DFT results

- Mo2NiRh [Pmmn]: r2SCAN unscreened plasma energy of free electrons 5.18 eV, least unscreened plasma energy over polarisations 4.47 eV, lowest plasmon 10.97 eV, sunlight absorbed by an opaque piece 34 %, daylight through a 10 nm film 11 %, width of hyperbolic range 0.00 eV
- BaAg3In3 [Pmmn]: r2SCAN unscreened plasma energy of free electrons 4.31 eV, least unscreened plasma energy over polarisations 3.56 eV, lowest plasmon 9.90 eV, plasmonic quality −ε1/ε2 at 633 nm 0.64, sunlight absorbed by an opaque piece 31 %, daylight through a 10 nm film 29 %
- PaReAl2 [P21/m]: r2SCAN unscreened plasma energy of free electrons 2.36 eV, least unscreened plasma energy over polarisations 1.97 eV, lowest plasmon 18.18 eV, sunlight absorbed by an opaque piece 44 %, daylight through a 10 nm film 16 %, width of hyperbolic range 0.00 eV
- MgNiAu6 [P4/mmm]: r2SCAN unscreened plasma energy of free electrons 5.92 eV, least unscreened plasma energy over polarisations 5.69 eV, plasmonic quality −ε1/ε2 at 633 nm 1.1, sunlight absorbed by an opaque piece 27 %, daylight through a 10 nm film 35 %, width of hyperbolic range 0.00 eV
- La₂PdAl [P4/mmm]: r2SCAN unscreened plasma energy of free electrons 3.57 eV, least unscreened plasma energy over polarisations 3.51 eV, lowest plasmon 11.43 eV, plasmonic quality −ε1/ε2 at 633 nm 0.30, sunlight absorbed by an opaque piece 41 %, daylight through a 10 nm film 25 %
- Y₄GeP₃ [Pm-3m]: r2SCAN unscreened plasma energy of free electrons 3.34 eV, lowest plasmon 16.09 eV, sunlight absorbed by an opaque piece 61 %, daylight through a 10 nm film 49 %, mean interband ε2 from 800 to 2500 nm 14
- Nb₂Ru₅Ge [Pbam]: r2SCAN unscreened plasma energy of free electrons 3.43 eV, least unscreened plasma energy over polarisations 2.66 eV, sunlight absorbed by an opaque piece 41 %, daylight through a 10 nm film 11 %, width of hyperbolic range 0.00 eV, mean interband ε2 from 800 to 2500 nm 38
- TaNiS3 [P21/m]: r2SCAN+rVV10 unscreened plasma energy of free electrons 2.32 eV, least unscreened plasma energy over polarisations 1.49 eV, lowest plasmon 21.08 eV, sunlight absorbed by an opaque piece 61 %, daylight through a 10 nm film 40 %, width of hyperbolic range 0.00 eV
- Y₂Pd₄InAl [P-3m1]: r2SCAN unscreened plasma energy of free electrons 5.11 eV, least unscreened plasma energy over polarisations 4.02 eV, lowest plasmon 12.21 eV, plasmonic quality −ε1/ε2 at 633 nm 0.78, sunlight absorbed by an opaque piece 36 %, daylight through a 10 nm film 51 %
- HfTi₂Ru [Immm]: r2SCAN unscreened plasma energy of free electrons 3.85 eV, least unscreened plasma energy over polarisations 3.42 eV, lowest plasmon 9.60 eV, sunlight absorbed by an opaque piece 42 %, daylight through a 10 nm film 17 %, width of hyperbolic range 0.00 eV
- YRh2Ga2 [P4/nmm]: r2SCAN unscreened plasma energy of free electrons 4.31 eV, least unscreened plasma energy over polarisations 3.45 eV, lowest plasmon 13.72 eV, plasmonic quality −ε1/ε2 at 633 nm 0.21, sunlight absorbed by an opaque piece 38 %, daylight through a 10 nm film 27 %
- Mg₁₄ZnGa [P-6m2]: r2SCAN unscreened plasma energy of free electrons 5.77 eV, least unscreened plasma energy over polarisations 5.60 eV, lowest plasmon 11.30 eV, plasmonic quality −ε1/ε2 at 633 nm 2.6, sunlight absorbed by an opaque piece 12 %, daylight through a 10 nm film 19 %